DFT results

Formula & Symmetry & System & Theory & Remark & Result \\
\hline
tetragonal LiZn2AlO4 & I-42m, #121 & - & MACE-MPA-0 (machine-learned potential) & - & B0 114 GPa \\
TaTiNb4Si4 & P4/m & +0.5% biaxial strain in the (001) plane & SOGGA & - & density of states within about 0.2 eV of the Fermi energy 0.561 states/eV per atom; strain energy per atom 0.770 meV atom⁻¹; half-trace of the in-plane stress tensor (compression negative) 1.906 GPa \\
Ca3Cd2Sb4 & C2/m & - & HSE & - & theoretical band gap Eg 0.00 eV \\
orthorhombic MgCuAl & Imma, #74 & under an applied pressure of 10 GPa & r²SCAN & without LO-TO splitting & highest optical phonon frequency at Γ 512 cm⁻¹ \\
triclinic BeZnSi2Sb3P & P1, #1 & - & r²SCAN & - & cell volume per atom 23.7 Å^3/atom \\
Ca4Al6O13 & I-43m & - & TM & - & formation energy per atom -3.05 eV/atom \\
HfAuGa & F-43m & - & GGA-PBEsol & - & lowest optical phonon frequency at Γ (imaginary shown as negative) 156.5 cm⁻¹; ne − no 0.000 \\
rhombohedral Ag2HfI6 & R-3, #148 & same cell size and shape as Na2HfI6 & GGA-PBEsol & - & theoretical minimum direct energy gap 1.383 eV \\